splitting of the silicon–bromine bond of Si(SiH3)3–Br (a cluster mimicking silicon etched with a halogen) by OH⁻ in water, no additional explicit waters, 1 M etchant, direct pathway without adduct formation by ωB97M-V/SMD//B3LYP-D4 (remark: this method missed its lab check; the change with temperature is unreliable; rough, as its top isn't a saddle; with so few waters the barrier may be far off) => Gibbs energy barrier at 80 °C (largest rise from the reactants or any minimum reached first) 24.1 kJ/mol, log10 of the Eyring rate per bond in s⁻¹ (80 °C, 1 mol/L of etchant) 9.3
the aqueous cleavage of the Si-N bond of Si(OH)2F-NHSiH3 (a cluster model of silicon nitride) by H3PO4 with H3O⁺, 3 further explicit waters, etchant at 1 mol/L, its parts already together, associative path by ωB97M-V/SMD//B3LYP-D4 (remark: this method missed its lab check; the change with temperature is unreliable; ωB97M-V's Si-N barriers are far below those from measured etch rates) => Gibbs energy barrier at 80 °C (largest rise from the reactants or any minimum reached first) 39.7 kJ/mol, log10 of the Eyring rate per bond in s⁻¹ (80 °C, 1 mol/L of preassociated etchant) 7.0, Gibbs energy barrier at 160 °C (largest rise from the reactants or any minimum reached first) 56.4 kJ/mol, log10 of the Eyring rate per bond in s⁻¹ (160 °C, 1 mol/L of preassociated etchant) 6.1
Zn–Se bond cleavage in Zn(OH)(H2O)2-SeH (a cluster model of ZnSe) by H3PO4 in aqueous solution, 3 additional explicit water molecules, 1 M etchant, pathway in which the metal first binds the incoming group by ωB97M-V/SMD//B3LYP-D4 (remark: this method missed its lab check; the change with temperature is unreliable; the metal has fewer neighbors than in many solids, so may react far more easily than its film; the metal may hold too few waters; ωB97M-V's barriers on metals are below measured ones) => Gibbs energy barrier at 80 °C (largest rise from the reactants or any minimum reached first) 46.8 kJ/mol, log10 of the Eyring rate per bond in s⁻¹ (80 °C, 1 mol/L of etchant) 5.9, Gibbs energy barrier at 160 °C (largest rise from the reactants or any minimum reached first) 46.3 kJ/mol, log10 of the Eyring rate per bond in s⁻¹ (160 °C, 1 mol/L of etchant) 7.4
Ga–N bond cleavage in GaF2(H2O)-NHGa(OH)2(H2O) (a cluster model of GaN) by HCl in aqueous solution, route starting with metal binding of the new group, in 1 M pre-associated etchant with 3 extra explicit solvent waters by ωB97M-V/SMD//B3LYP-D4 (remark: this method missed its lab check; the change with temperature is unreliable; the metal has fewer neighbors than in many solids, so may react far more easily than its film; the metal may hold too few waters; ωB97M-V's barriers on metals are below measured ones; forms with a further bridge, which can be much lower, were left out) => Gibbs energy barrier at 80 °C (largest rise from the reactants or any minimum reached first) 58.3 kJ/mol, log10 of the Eyring rate per bond in s⁻¹ (80 °C, 1 mol/L of preassociated etchant) 4.2